When Gd-doped wurtzite AlN with Gd on 16.7% of cation sites (zero stress, one Al₄₀Gd₈N₄₈ special quasirandom structure (SQS), single-domain) is calculated with r²SCAN+rVV10 (remark: not checked against measurements), the stiffness tensor element c11 is 312 GPa, the stiffness tensor element c12 is 137 GPa, the stiffness tensor element c13 is 115 GPa, the stiffness tensor element c33 is 302 GPa and the stiffness tensor element c44 is 92 GPa.

We ran r²SCAN+rVV10 on Lu-doped wurtzite AlN with Lu on 16.7% of cation sites ((0001) film, -2% epitaxial strain, one Al₄₀Lu₈N₄₈ SQS supercell, single-domain state) (remark: not checked against measurements) and found that its stiffness tensor element c11 is 360 GPa, its stiffness tensor element c12 is 163 GPa, its stiffness tensor element c13 is 128 GPa, its stiffness tensor element c33 is 338 GPa and its stiffness tensor element c44 is 91 GPa.

When Zn/Zr co-substituted wurtzite GaN with cation-site fractions of 8.33% Zn and 8.33% Zr ((0001) film, -2% epitaxial strain, one Ga₄₀Zn₄Zr₄N₄₈ SQS supercell, single-domain state) is calculated with DFT-r2SCAN (remark: not checked against measurements), the stiffness tensor element c11 is 351 GPa, the stiffness tensor element c12 is 160 GPa, the stiffness tensor element c13 is 114 GPa, the stiffness tensor element c33 is 371 GPa and the stiffness tensor element c44 is 78 GPa.

We ran DFT-r2SCAN on ferroelectric HfO₂ (space group Pca2_1) with aluminum on 12.5% of the cation sites filling contiguous a-normal cation layers in succession and compensated by vacancies on 3.12% of the oxygen sites (mechanically free, Hf₂₈Al₄O₆₂ cell, monodomain, long axis as 1, polarization as 3, sign of P taken from the fluorite reference) (remark: not checked against measurements; the polar phase is strongly distorted) and found that its stiffness tensor element c11 is 234 GPa, its stiffness tensor element c22 is 365 GPa, its stiffness tensor element c33 is 359 GPa, its stiffness tensor element c23 is 117 GPa, its stiffness tensor element c13 is 54 GPa and its stiffness tensor element c12 is 97 GPa.

When Sc-doped wurtzite AlN with Sc on 25% of cation sites ((0001) film, +1% epitaxial strain, one Al₃₆Sc₁₂N₄₈ SQS supercell, single-domain state) is calculated with DFT-PBEsol (remark: not checked against measurements), the stiffness tensor element c11 is 303 GPa, the stiffness tensor element c12 is 139 GPa, the stiffness tensor element c13 is 126 GPa, the stiffness tensor element c33 is 198 GPa and the stiffness tensor element c44 is 106 GPa.

When the polar Pca2₁ phase of Hf₀.₅Zr₀.₅O₂ with 3.12 cat.% Be and compensating vacancies on 1.56% of O sites (no applied stress, random alloy modelled by one Zr₁₆Hf₁₅BeO₆₃ SQS, single-domain, axis convention: 1 the longest axis, 3 parallel to P on the fluorite-referenced branch) is calculated with DFT-HSE06 (remark: not checked against measurements), the stiffness tensor element c11 is 344 GPa, the stiffness tensor element c22 is 395 GPa, the stiffness tensor element c33 is 387 GPa, the stiffness tensor element c23 is 126 GPa, the stiffness tensor element c13 is 98 GPa and the stiffness tensor element c12 is 132 GPa.

When the polar Pca2₁ phase of HfO₂ with 6.25 cat.% Gd and compensating vacancies on 1.56% of O sites ((111)-oriented film, ε = -3% (biaxial), one Hf₃₀Gd₂O₆₃ special quasirandom structure, monodomain, x1 along the long cell axis, x3 along P referenced to fluorite) is calculated with r²SCAN+rVV10 (remark: not checked against measurements), the stiffness tensor element c11 is 440 GPa, the stiffness tensor element c22 is 412 GPa, the stiffness tensor element c33 is 396 GPa, the stiffness tensor element c23 is 142 GPa, the stiffness tensor element c13 is 154 GPa and the stiffness tensor element c12 is 191 GPa.

When Be/Hf co-substituted wurtzite AlN with cation-site fractions of 8.33% Be and 8.33% Hf (zero stress, one Al₄₀Be₄Hf₄N₄₈ special quasirandom structure (SQS), single-domain) is calculated with r²SCAN+rVV10 (remark: not checked against measurements), the stiffness tensor element c11 is 369 GPa, the stiffness tensor element c12 is 141 GPa, the stiffness tensor element c13 is 119 GPa, the stiffness tensor element c33 is 310 GPa and the stiffness tensor element c44 is 112 GPa.

We ran DFT-r2SCAN on wurtzite AlN with Be on 6.25% of the cation sites and compensating vacancies on 2.08% of the N sites (zero stress, one Al₄₅Be₃N₄₇ special quasirandom structure (SQS), single-domain) (remark: not checked against measurements) and found that its stiffness tensor element c11 is 379 GPa, its stiffness tensor element c12 is 131 GPa, its stiffness tensor element c13 is 103 GPa, its stiffness tensor element c33 is 356 GPa and its stiffness tensor element c44 is 116 GPa.

We ran r²SCAN+rVV10 on wurtzite AlN with Mg on 16.7% of the cation sites and Ta on 8.33% of the cation sites ((0001) film at -3% biaxial strain, one quasi-random Al36Mg8Ta4N48 cell, single domain) (remark: not checked against measurements) and found that its stiffness tensor element c11 is 385 GPa, its stiffness tensor element c12 is 171 GPa, its stiffness tensor element c13 is 118 GPa, its stiffness tensor element c33 is 369 GPa and its stiffness tensor element c44 is 88 GPa.

We ran r²SCAN+rVV10 on the polar Pca2₁ phase of ZrO₂ with 3.12 cat.% Ba and compensating vacancies on 1.56% of O sites ((001)-oriented film, ε = +1% (biaxial), one Zr₃₁BaO₆₃ special quasirandom structure, monodomain, x1 along the long cell axis, x3 along P referenced to fluorite) (remark: not checked against measurements) and found that its stiffness tensor element c11 is 306 GPa, its stiffness tensor element c22 is 341 GPa, its stiffness tensor element c33 is 338 GPa, its stiffness tensor element c23 is 107 GPa, its stiffness tensor element c13 is 88 GPa and its stiffness tensor element c12 is 104 GPa.

When Hf-doped wurtzite Zn₀.₆₇Mg₀.₃₃O with Hf on 2.08% of cation sites and charge-compensating vacancies on 2.08% of cation sites (zero stress, one Zn₃₀Mg₁₆HfO₄₈ special quasirandom structure (SQS), single-domain) is calculated with DFT-PBEsol (remark: not checked against measurements), the stiffness tensor element c11 is 187 GPa, the stiffness tensor element c12 is 112 GPa, the stiffness tensor element c13 is 98 GPa, the stiffness tensor element c33 is 140 GPa and the stiffness tensor element c44 is 41 GPa.

When wurtzite AlN with Mg on 6.25% of the cation sites and compensating vacancies on 2.08% of the N sites (zero stress, one Al₄₅Mg₃N₄₇ special quasirandom structure (SQS), single-domain) is calculated with DFT-r2SCAN (remark: not checked against measurements), the stiffness tensor element c11 is 370 GPa, the stiffness tensor element c12 is 132 GPa, the stiffness tensor element c13 is 103 GPa, the stiffness tensor element c33 is 338 GPa and the stiffness tensor element c44 is 112 GPa.

When B-doped wurtzite Al₀.₇₅Sc₀.₂₅N with B on 8.33% of cation sites ((0001) film, -3% epitaxial strain, one Al₃₂Sc₁₂B₄N₄₈ SQS supercell, single-domain state) is calculated with DFT (LDA) (remark: not checked against measurements), the stiffness tensor element c11 is 319 GPa, the stiffness tensor element c12 is 162 GPa, the stiffness tensor element c13 is 128 GPa, the stiffness tensor element c33 is 297 GPa and the stiffness tensor element c44 is 75 GPa.

We ran r²SCAN+rVV10 on hexagonal wurtzite GaN containing scandium on 41.7% of cation sites, arranged as whole columns along [0001] (relaxed lattice, Ga₂₈Sc₂₀N₄₈ simulation cell, single ferroelectric domain) (remark: not checked against measurements) and found that its stiffness tensor element c11 is 278 GPa, its stiffness tensor element c12 is 147 GPa, its stiffness tensor element c13 is 127 GPa, its stiffness tensor element c33 is 215 GPa and its stiffness tensor element c44 is 79 GPa.

When wurtzite AlN with Yb on 25% of the cation sites (stress-free, one quasi-random Al36Yb12N48 cell, single domain) is calculated with DFT-PBEsol (remark: not checked against measurements), the stiffness tensor element c11 is 285 GPa, the stiffness tensor element c12 is 136 GPa, the stiffness tensor element c13 is 122 GPa, the stiffness tensor element c33 is 239 GPa and the stiffness tensor element c44 is 87 GPa.

We ran DFT (LDA) on La-doped wurtzite Al₀.₇₅Sc₀.₂₅N with La on 8.33% of cation sites (zero stress, one Al₃₂Sc₁₂La₄N₄₈ special quasirandom structure (SQS), single-domain) (remark: not checked against measurements) and found that its stiffness tensor element c11 is 266 GPa, its stiffness tensor element c12 is 146 GPa, its stiffness tensor element c13 is 124 GPa, its stiffness tensor element c33 is 221 GPa and its stiffness tensor element c44 is 80 GPa.

We ran DFT (LDA) on Gd,Sc-codoped polar orthorhombic (Pca2_1) ZrO₂ with Gd on 3.12% and Sc on 3.12% of the cation sites and compensating vacancies on 1.56% of the O sites (no applied stress, random alloy modelled by one Zr₃₀GdScO₆₃ SQS, single-domain, axis convention: 1 the longest axis, 3 parallel to P on the fluorite-referenced branch) (remark: not checked against measurements) and found that its stiffness tensor element c11 is 383 GPa, its stiffness tensor element c22 is 382 GPa, its stiffness tensor element c33 is 372 GPa, its stiffness tensor element c23 is 134 GPa, its stiffness tensor element c13 is 130 GPa and its stiffness tensor element c12 is 163 GPa.

When the polar Pca2₁ phase of ZrO₂ with 6.25 cat.% Sc and compensating vacancies on 1.56% of O sites ((001)-oriented film, ε = 0% (biaxial), one Zr₃₀Sc₂O₆₃ special quasirandom structure, monodomain, x1 along the long cell axis, x3 along P referenced to fluorite) is calculated with DFT (LDA) (remark: not checked against measurements), the stiffness tensor element c11 is 387 GPa, the stiffness tensor element c22 is 386 GPa, the stiffness tensor element c33 is 379 GPa, the stiffness tensor element c23 is 134 GPa, the stiffness tensor element c13 is 129 GPa and the stiffness tensor element c12 is 163 GPa.

We ran r²SCAN+rVV10 on wurtzite GaN with Zn on 18.8% of the cation sites and compensating vacancies on 6.25% of the N sites (stress-free, one quasi-random Ga39Zn9N45 cell, single domain) (remark: not checked against measurements) and found that its stiffness tensor element c11 is 290 GPa, its stiffness tensor element c12 is 117 GPa, its stiffness tensor element c13 is 91 GPa, its stiffness tensor element c33 is 315 GPa and its stiffness tensor element c44 is 73 GPa.

We ran DFT (LDA) on wurtzite AlN in which Hf replaces 8.33% of the cations and C replaces 8.33% of the anions (zero stress, one Al₄₄Hf₄C₄N₄₄ special quasirandom structure (SQS), single-domain) (remark: not checked against measurements) and found that its stiffness tensor element c11 is 368 GPa, its stiffness tensor element c12 is 157 GPa, its stiffness tensor element c13 is 115 GPa, its stiffness tensor element c33 is 329 GPa and its stiffness tensor element c44 is 117 GPa.

We ran DFT-HSE06 on polar orthorhombic (Pca21) Hf₀.₅Zr₀.₅O₂ with N on 3.12% of the anion sites and compensating vacancies on 1.56% of the O sites (no applied stress, random alloy modelled by one Hf₁₆Zr₁₆O₆₁N₂ SQS, single-domain, axis convention: 1 the longest axis, 3 parallel to P on the fluorite-referenced branch) (remark: not checked against measurements) and found that its stiffness tensor element c11 is 373 GPa, its stiffness tensor element c22 is 408 GPa, its stiffness tensor element c33 is 414 GPa, its stiffness tensor element c23 is 135 GPa, its stiffness tensor element c13 is 109 GPa and its stiffness tensor element c12 is 143 GPa.

When Mg/Ge co-substituted wurtzite AlN with cation-site fractions of 12.5% Mg and 12.5% Ge (zero stress, one Al₃₆Mg₆Ge₆N₄₈ special quasirandom structure (SQS), single-domain) is calculated with DFT-PBEsol (remark: not checked against measurements), the stiffness tensor element c11 is 343 GPa, the stiffness tensor element c12 is 127 GPa, the stiffness tensor element c13 is 100 GPa, the stiffness tensor element c33 is 322 GPa and the stiffness tensor element c44 is 100 GPa.

When the polar Pca2₁ phase of Hf₀.₅Zr₀.₅O₂ with 12.5 cat.% Cr and compensating vacancies on 3.12% of O sites (no applied stress, random alloy modelled by one Hf₁₄Zr₁₄Cr₄O₆₂ SQS, single-domain, axis convention: 1 the longest axis, 3 parallel to P on the fluorite-referenced branch) is calculated with DFT (LDA) (remark: not checked against measurements), the stiffness tensor element c11 is 347 GPa, the stiffness tensor element c22 is 377 GPa, the stiffness tensor element c33 is 351 GPa, the stiffness tensor element c23 is 132 GPa, the stiffness tensor element c13 is 118 GPa and the stiffness tensor element c12 is 151 GPa.